First-principles data

Calculations on an O interstitial neighboring a Cu vacancy in Cu$_3$Al [Pmmn] (Cu vacancy at Wyckoff 2b, a < b) with LAK + defect scattering theory (remark: not checked against measurements) yield a Tr(Δρ$_0$)/(3c) (c → 0) of 12.8 μΩ cm per at.%. With DFT-r2SCAN, we obtain for Fe migration by the vacancy mechanism in NbAl3 [I4/mmm] (on Al's site, paired with a vacancy of Al) (remark: not checked against measurements) a solute–vacancy binding enthalpy at 0 K (positive when the pair is bound) of -0.02 eV. With r2SCAN ΔSCF, we obtain for an O atom (of a hydroxyl; neighbours Zn at 1.94 Å (which has 4 O), In at 2.14 Å (5 O); H at 0.976 Å; 0.98 Å from the defect) at interstitial H (charge -1; as a hydroxyl; nearest metals Zn at 2.3 Å, In at 2.5 Å, Ga at 2.8 Å, In at 3.0 Å and Zn at 3.2 Å) in amorphous multicomponent oxide with In, Ga and Zn cations in a mole ratio of 5:1:6 (remark: a learned potential made the glass; it may ionize in a larger cell; metals trap two of the electrons, and in HSE06 such forms are almost never as stable as charge +1; includes a lasting rearrangement of the glass; without the cell's charged background, about 0.2 eV higher per unit of positive charge) an E$_B$(O 1s) − ⟨E$_B$(O 1s, defect-free film)⟩ of 1.31 eV. Calculations on the recoil ejection of HfF from the surface of a-HfO$_2$ carrying 6.7 OH nm⁻², 5.0 nm⁻² of which were then replaced by F (HfF pushed outward along the surface normal as a whole, 3 Hf-O and 2 Hf-F bonds to the substrate, Hf 1.91 Å under the highest atom, 1.19 nm² surface cell, 0 K) with DFT-r2SCAN (remark: a learned potential made the glass) yield a mean length of its Hf-O bonds to the surface before the kick of 2.06 Å, a mean length of its Hf-F bonds to the surface before the kick of 2.14 Å, a d(Hf-F) within the group, prior to the kick of 1.92 Å, a net Bader (AIM) charge on the group in the pre-recoil state of 1.99 e, an initial Bader charge of the Hf recoil atom of 2.69 e and a mean partial charge from Bader analysis on the fluorine attached to it before momentum transfer of -0.76 e. With HSE06 + one-dimensional multiphonon theory, we obtain for an Al-for-Ge substitution in α-quartz GeO$_2$ [P3$_1$21] (M$_{tot}$ = 2 μ_B at q = +1, M$_{tot}$ = 1 μ_B at q = 0, metastable state at q = +1) (remark: a real capture probably passes through an excited state; from an extrapolated curve; near or past the s-wave limit, so it only shows fast capture; such values missed their lab check badly, and real capture can be far faster) a σ$_p$ (direct multiphonon, 300 K, q = 0) of 5.4e-15 cm², a σ$_p$ (direct multiphonon, 150 K, q = 0) of 5.3e-15 cm², a σ$_p$ (direct multiphonon, 450 K, q = 0) of 5.8e-15 cm², a hole trapping coefficient at 300 K via direct multiphonon emission, trap charge state 0 prior to capture of 2e-08 cm³/s and an E$_a$(σ$_p$) near 300 K, q = 0 before capture of 0.00 eV. Calculations on Ag on Al's site in AuAl2 [Fm-3m] with DFT-r2SCAN yield a net Bader charge of silver of -0.15 e, a local magnetic moment on Ag of 0 Bohr magnetons, a relaxation volume of 4.7 Å^3, a shortest Ag-Au interatomic distance of 2.74 Å and a shortest Ag-Al interatomic distance of 2.97 Å. With rev-vdW-DF2, we obtain for solid Co(C15H23Si2)2 (C15H23Si2 has SMILES C[Si](C)(C)c1cc([Si](C)(C)C)[c-]2ccccc12) (crystal of discrete molecules packed in P21/c, 4 f.u. in the primitive cell) a ρ$_{calc}$ of 1.229 g/cm3 and a unit-cell length along the unique axis of 21.286 Å. With DFT-PBEsol, we obtain for an adsorbed antimony cluster of 3 atoms on clean RuO$_2$(110) (lowest-energy flat-lying configuration) (remark: the slab's magnetism may be an artefact) a shortest intracluster Sb–Sb distance of 2.95 Å, a closest contact with a surface O atom of 2.03 Å, a net Bader charge of the cluster of 2.30 e, a net Hirshfeld spin moment of the cluster of 0.0 Bohr magnetons and an adhesion energy relative to the free cluster frozen in its supported geometry (positive = bound) of 5.53 eV. Calculations on a Na-for-Al substitution in ordered In$_{0.25}$Al$_{0.75}$P [P-43m] (ordered phase of the alloy) with r2SCAN with HSE06 band edges + a polaron self-interaction correction (remark: a charge may not be stable) yield a ZPL position for electron capture by a center of charge -1 of 1.22 eV, a Franck-Condon shift d$_{FC}$ for capture of an electron by a center of charge -1 of 0.27 eV, a mean phonon energy ħω for electron capture at q = -1 of 34 meV, a HR factor S, lower limit (e⁻ capture, charge state -1) of 8.0, a classical barrier for nonradiative electron capture in the -1 charge state of 0.83 eV and an emission FWHM at 300 K for electron capture in charge state -1 of 0.30 eV. With RPBE//rev-vdW-DF2, we obtain for the surface decomposition Al(CH$_2$CHCH$_2$)* → Al* + CH$_2$CHCH$_2$* on NiAl(100) terminated by aluminum (remark: this method puts whole depositions too far uphill) a ΔE$_{rxn}$ (species adsorbed separately) of -0.96 eV. Calculations on a single Mo adatom at an A step (with a square microfacet) of Zn(0001) with r2SCAN+rVV10 (remark: this method missed its lab check on metal adatoms; the adatom is metastable, as it's lower once it enters or rearranges the surface; the adatom is partly embedded, or the surface buckles under it; probably depends on the cell's size; functionals disagree on its spin) yield an atomic adsorption energy at the ascending step edge, relative to the free atom (negative if bound) of -3.360 eV. Calculations on the Al self-interstitial in PdAl [P2$_1$3] with RPBE (remark: the same calculation in r2SCAN missed its lab check on diffusion in compounds; its lowest form is Al on Pd's site plus Pd interstitial) yield an energy of the migration saddle point above the unreconstructed defect configuration of 0.10 eV.